sublimation 1/2 Li2(hmds)2(C4H10O)2(s) → LiC10H28NOSi2(g) (C4H10O has SMILES CCOCC), crystalline molecular solid, P-4n2 symmetry, primitive-cell Z = 2 by rev-vdW-DF2 (remark: this method missed its lab check on differences between like compounds; probably too high, as the crystal has no thermal expansion or disorder; a very soft mode may overstate the entropy and pressure) => ΔS_sub(298 K, 1 bar) 277 J/(mol K)
solid Mo(C5H5)(allyl)(CO)2, molecular crystal, SG P21/c, 8 f.u./primitive cell, hypothetical packing from the Cr analog, disordered structure modeled as ordered by rev-vdW-DF2 (remark: this method missed its lab check on differences between like compounds; probably too high, as the crystal has no thermal expansion or disorder) => ΔS_sub(298 K, 1 bar) 199 J/(mol K)
sublimation Rh2(C11H19N2)4(s) → Rh2(C11H19N2)4(g) (C11H19N2 has SMILES CC(C)(C)c1cc(C(C)(C)C)[n-]n1), crystalline molecular solid, C2/c symmetry, primitive-cell Z = 2 by rev-vdW-DF2 (remark: this method missed its lab check on differences between like compounds; probably too high, as the crystal has no thermal expansion or disorder) => ΔS_sub(298 K, 1 bar) 252 J/(mol K)
solid Cr(C13H15)2 (C13H15 has SMILES CC(C)(C)[c-]1ccc2ccccc21), crystalline molecular solid, P21/c symmetry, primitive-cell Z = 2 by rev-vdW-DF2 (remark: this method missed its lab check on differences between like compounds; probably too high, as the crystal has no thermal expansion or disorder) => ΔS_sub(298 K, 1 bar) 243 J/(mol K)
solid Ti(C4H10Se)2Cl4 (C4H10Se has SMILES CC[Se]CC), crystalline molecular solid, P21/c symmetry, primitive-cell Z = 4 by rev-vdW-DF2 (remark: this method missed its lab check on differences between like compounds; probably too high, as the crystal has no thermal expansion or disorder) => ΔS_sub(298 K, 1 bar) 238 J/(mol K)
solid-state Lu(iPr-guan)3, molecular solid in P-1, primitive cell of 2 formula units, assumed to pack like the corresponding erbium compound by rev-vdW-DF2 (remark: this method missed its lab check on differences between like compounds; probably too high, as the crystal has no thermal expansion or disorder) => ΔS_sub(298 K, 1 bar) 254 J/(mol K)
solid Os(C7H10)(C6H6) (C7H10 has SMILES CC1=CCCC=C1), P212121 molecular solid, Z(prim) = 4, packing assumed isostructural with the Ru analogue (hypothetical) by rev-vdW-DF2 (remark: this method missed its lab check on differences between like compounds; probably too high, as the crystal has no thermal expansion or disorder) => ΔS_sub(298 K, 1 bar) 210 J/(mol K)
sublimation 1/2 Nb2(OiPr)8(OMe)2(s) → NbC13H31O5(g), molecular solid, space group P-1, 1 formula unit in the primitive cell, assumed isostructural with the tantalum analog by rev-vdW-DF2 (remark: this method missed its lab check on differences between like compounds; probably too high, as the crystal has no thermal expansion or disorder; a very soft mode may overstate the entropy and pressure) => ΔS_sub(298 K, 1 bar) 294 J/(mol K)